Calculated properties

Hf3Zr3NiBi2 (P-62m) | r2SCAN | unsigned quadrupole coupling constant (QCC) of Zr 27.6 MHz | highest Zr NQR frequency 7.51 MHz | V_zz(Ni) 5.36 ×10²¹ V/m² | asymmetry parameter η of the Ni EFG tensor 0.00 | unsigned quadrupole coupling constant (QCC) of Ni 21.0 MHz | highest Ni NQR frequency 10.5 MHz
CsHgTe2 (Cccm) | r2SCAN+rVV10 | reflection dip wavelength λ_dip 440 nm | reflectance R(λ_dip) 25 %
Ba2SrCaCu (P4/mmm, #123) | r2SCAN | V_zz(Ba) -5.30 ×10²¹ V/m² | asymmetry parameter η of the Ba EFG tensor 0.33 | unsigned quadrupole coupling constant (QCC) of Ba 30.2 MHz | highest Ba NQR frequency 15.4 MHz | V_zz(Sr) -0.19 ×10²¹ V/m² | asymmetry parameter η of the Sr EFG tensor 0.00
MgCuSn (P63mc, #186) | r2SCAN | average Mg Bader charge 1.58 e | average Cu Bader charge -0.81 e | average Sn Bader charge -0.77 e
KPaV2O8 (P-3m1, #164) | r2SCAN | C11 85.4 GPa | C12 38.3 GPa | C13 8.7 GPa | C33 32.6 GPa | C44 11.2 GPa | C14 5.0 GPa
AgNb2S4 (P3m1, #156) | r2SCAN+rVV10 | ε_2 at 3 eV excluding the intraband (Drude) term 14 | ε_2 at 5 eV excluding the intraband (Drude) term 12
SrLaIr (P21/m) | r2SCAN | shear modulus 12.8 GPa | tensile modulus 34.7 GPa | lateral contraction ratio ν 0.35 | calculated density 7.21 g/cm^3 | hydrostatic bulk modulus 38.1 GPa | elastic anisotropy (universal index) 5.7
HfCoRu2B (P4/mmm, #123) | r2SCAN | calculated E_g^SOC 0.00 eV
Tl5AgI6 (C2/m, #12) | r2SCAN+rVV10 | V_zz(Ag) 3.93 ×10²¹ V/m² | asymmetry parameter η of the Ag EFG tensor 0.05
HoCo2Ge2 (I4/mmm) | r2SCAN | ε_2 at 0.5 eV excluding the intraband (Drude) term 57 | ε_2 at 0.75 eV excluding the intraband (Drude) term 30 | ε_2 at 1 eV excluding the intraband (Drude) term 23 | ε_2 at 1.25 eV excluding the intraband (Drude) term 18 | ε_2 at 1.5 eV excluding the intraband (Drude) term 14 | ε_2 at 2 eV excluding the intraband (Drude) term 13
Mn3Si4 (I4/mmm, #139) | r2SCAN | shortest Mn–Si bond length 2.31 Å
In2CrPuO8 (Cmmm, #65) | r2SCAN | shortest Cr–O bond length 1.85 Å | shortest Pu–O bond length 2.03 Å | shortest In–O bond length 2.13 Å